Computed values

Si–Si bond scission by OH⁻ in water for the silicon model cluster SiF₃–Si(SiH₃)₃, with 3 extra explicit water molecules and 1 M etchant, via an associative route / ωB97M-V/C-PCM//B3LYP-D4 (remark: this method missed its lab check; the change with temperature is unreliable) / log10 of the Eyring rate constant per bond (s⁻¹) at 80 °C and 1 M etchant 4.6
gas-phase dissociative electron attachment e⁻ + GaHMeCl → GaMeCl⁻ + H / r²SCAN-D4//ωB97X-D3(BJ) (remark: not checked against measurements) / thermodynamic threshold energy at 0 K 1.45 eV
α-silicon nitride, point defect Ge_Si, 6c site, 4-fold coordinated by nitrogen, average site–N distance 1.74 Å / r²SCAN with HSE06 band edges / maximum stable charge state, q_max 0.00 e / minimum stable charge state -2 e
NH2 adsorbed on Ir(111) precovered with 13.6 F per nm², 1.03 nm² cell / rev-vdW-DF2 / shortest interfacial N–Ir bond, adsorbate N to surface Ir 2.07 angstrom / adsorbate N–H bond length 1.04 angstrom
gaseous FeS2, name: iron disulfide / PBE0-D3(BJ)//ωB97X-D3(BJ) (remark: the quintet is spin-contaminated, so the true gap may differ much; a ground state's spin is unsure) / ΔE_elec (quintet − triplet) -0.06 eV
Si–Si bond scission by HF₂⁻ in water for the silicon model cluster SiH(SiH₃)(OH)–SiH₃, with 3 extra explicit water molecules and 1 M etchant, via an associative route / ωB97M-V/C-PCM//B3LYP-D4 (remark: this method missed its lab check) / G_rel of the product complex (25 °C, reference: infinitely separated reactants) -103.8 kJ/mol
neutral loss of SiH₃ on electron ionization of gaseous Mg(SiH₃)Cl (products: MgCl⁺ + SiH₃ + 2 e⁻) / ωB97M-V//ωB97X-D3(BJ) (remark: not checked against measurements) / thermodynamic threshold energy at 0 K 10.25 eV
gas-phase dissociative ionization e⁻ + pyrazole → C3H3N2 (SMILES C1=C[N]N=C1) + H⁺ + 2 e⁻ / r²SCAN-D4//ωB97X-D3(BJ) / thermodynamic threshold energy at 0 K 18.16 eV
amorphous multicomponent oxide with In, Ga and Zn cations in a mole ratio of 4:2:3, O atom (bonded to 1 In, 1 Ga and 1 Zn at 1.84 to 2.13 Å), undefected host, quenched structure no. 3 / r²SCAN (remark: such values missed their lab check; a learned potential made the glass) / nuclear quadrupole coupling constant C_Q of ¹⁷O 4.41 MHz / quadrupolar asymmetry parameter ηQ 0.41
m-ZrO₂ (111) slab in vacuum (P21/c, 6 cation layers), uncovered surfaces / LDA on r²SCAN+rVV10 geometries (remark: not checked against measurements) / E_surf (mean of both faces) 1.5 J/m^2 / relative energy ΔE referenced to monoclinic P21/c bulk 390.7 meV per cation / vacuum-level difference ΔE_vac between the two sides (absolute value) 0.00 eV
gas-phase dissociative electron attachment e⁻ + BMe2(NMe3) → BMe2⁻ + NMe3 / B2GP-PLYP-D3(BJ)//ωB97X-D3(BJ) (remark: not checked against measurements) / thermodynamic threshold energy at 0 K 1.04 eV
gaseous SnMe3(dmae), name: (2-dimethylaminoethoxo)trimethyltin / binary-encounter-Bethe (BEB) theory on Hartree-Fock orbitals with an ωB97M-V threshold (remark: not checked against measurements) / peak value of the total electron ionisation cross-section Q_ion 26.5 Å² / electron energy at the ionization cross section maximum 76 eV
monoclinic (P21/c) ZrO2 with Er on 6.25% of the cation sites and compensating vacancies on 1.56% of the O sites, clamped to the polar phase's (001) plane at -2% biaxial strain, in its own lowest orientation, one quasi-random Zr30Er2O63 cell / r²SCAN+rVV10 (remark: not checked against measurements) / direction-averaged clamped-strain static permittivity 18.4 / static permittivity normal to the film at fixed strain, with its long axis along the film's normal and its twofold axis in the film's plane 16.0 / ε∞ (mean) 4.83 / smallest principal value of εr^S (static) 15.8 / middle principal static relative permittivity at fixed strain 19.2 / maximum principal value of the clamped static dielectric tensor (constant strain) 20.1
reaction TaH2Cp2* → TaH2(Cp)* + (Cp)* on Si-terminated TaSi2(10-12) / harmonic transition-state theory on RPBE//rev-vdW-DF2 (remark: the barrier may be far too high, as the path may not begin at the reactant's lowest pose) / log10 of the forward rate constant in s⁻¹ at 200 °C 0.0 / log10 of the forward rate constant in s⁻¹ at 300 °C 2.3 / log10 of the forward rate constant in s⁻¹ at 400 °C 4.0
amorphous hydrogenated carbon (a-C:H) containing 36 at.% hydrogen (C₉₆H₅₄ model), one H2 molecule, bottleneck of one supercell, 23-atom C ring, centered 1.64 Å from the nearest atom of the pristine host, shortest guest–host distance 1.73 Å for H···H / r²SCAN on r²SCAN+rVV10 geometries (remark: the same calculation in r2SCAN+rVV10 missed its lab check on average over such films; the glass is a bond-switching model) / permeation activation energy EP (maximum along the most favorable pathway through the glass, measured from the free gas) 0.82 eV / energy barrier for diffusion along the easiest path through the glass (highest point minus lowest-energy site) 0.76 eV
monoclinic hafnia (P2₁/c), point defect Cuᵢ, charge 0, spin 1/2, about C1 symmetry, nucleus: O with 4 Hf at 2.12 to 2.30 Å, 2.86 Å from the atom with the most spin / r²SCAN on HSE06 geometries (remark: this charge is never the stable one; in a test radical the isotropic part was over 25% off the all-electron value) / isotropic ¹⁷O hyperfine constant A_iso -18.5 MHz / ¹⁷O anisotropic hfi parameter (A∥ − a)/2 -7.59 MHz